Calculated properties

compound  symmetry  case  functional  result
rhombohedral Cr3Ge2W3  R32, No. 155  using the V3Cr3Ge2 cell parameters  HSE06  density of states within about 0.2 eV of the Fermi level 0.402 states/eV per atom
tetragonal Fe4GaHf5  P4/mmm, No. 123  -  HISS  density of states within about 0.2 eV of the Fermi level 0.260 states/eV per atom; largest spin moment on one atom 1.689 μB
cubic Bi2GaSn  Fm-3m, No. 225  -  rMS-RPBEl  volume 27 Å³/atom
IrF4  Fdd2  +0.5% biaxial strain in the (100) plane  PBEsol  magnetic moment 0.2 μB/atom